Simulation summary

We ran r2SCAN on Ni12IrGe3 (P4/mmm) and found that its ⟨q_Bader⟩(Ni) is 0.00 e, its ⟨q_Bader⟩(Ir) is -0.51 e and its ⟨q_Bader⟩(Ge) is 0.18 e.

When La4RhGe3 (Pmm2) is calculated with r2SCAN, the ⟨q_Bader⟩(La) is 1.26 e, the ⟨q_Bader⟩(Rh) is -1.31 e and the ⟨q_Bader⟩(Ge) is -1.24 e.

When Y5Au2 (C2/c) is calculated with r2SCAN, the ⟨q_Bader⟩(Y) is 1.23 e and the ⟨q_Bader⟩(Au) is -3.07 e.

We ran r2SCAN on RbPbRhF6 (Imma) and found that its ⟨q_Bader⟩(Rb) is 0.93 e, its ⟨q_Bader⟩(Pb) is 1.62 e, its ⟨q_Bader⟩(Rh) is 1.67 e and its ⟨q_Bader⟩(F) is -0.70 e.

When Hg3Po2Br2 (I213) is calculated with r²SCAN+rVV10, the ⟨q_Bader⟩(Hg) is 0.28 e, the ⟨q_Bader⟩(Po) is 0.21 e and the ⟨q_Bader⟩(Br) is -0.62 e.

When B2O3 (C2/m) is calculated with r²SCAN+rVV10, the ⟨q_Bader⟩(B) is 2.45 e and the ⟨q_Bader⟩(O) is -1.63 e.

We ran r2SCAN on ZrAgIn (P63/mmc) and found that its ⟨q_Bader⟩(Zr) is 1.20 e, its ⟨q_Bader⟩(Ag) is -0.84 e and its ⟨q_Bader⟩(In) is -0.35 e.

When MnSbTe (P3m1) is calculated with r²SCAN+rVV10, the ⟨q_Bader⟩(Mn) is 0.64 e, the ⟨q_Bader⟩(Sb) is -0.17 e and the ⟨q_Bader⟩(Te) is -0.47 e.